Calculated properties

MACE-MPA-0 (machine-learned potential) predicts that orthorhombic W3MoSi8 (tungsten molybdenum silicide) in Cmmm, orthorhombic has a lowest q = 0 optical phonon frequency ν_opt (minus sign if imaginary) of 110.3 cm-1.

DFT-LDA gives the Sr2PbO4-type dicadmium stannate(010) surface (5.0 Å slab) an E_vac − E_VBM of 6.04 eV.